Ti$_{2}$NbS$_{6}$ (space group P$\bar{3}$m1) | r2SCAN | ρ: 3.48 g/cm^3 | ΔE vs. competing phases: 14 meV/atom | atomization energy per atom: 5.11 eV per atom | D(E$_{F}$): 0.28 per eV per atom
Sc2AlGe (space group Fm-3m), wavelength: 250, thickness: 10 | PBEsol | chroma in the L*a*b* color space: 4 | fraction of incident solar radiation absorbed by a flat surface: 35 % | light transmittance τ$_{v}$ for a 10-nm-thick layer: 23 % | hyperbolic window width ΔE: 0.00 eV
beta-GeS2 (space group P21/c) | r2SCAN+rVV10 | magnetic moment: 0.00 μB/atom
Cs$_{2}$NaAlP$_{2}$ (space group Ibam) | vdW-DF3-opt2 | heat of formation: -0.62 eV per atom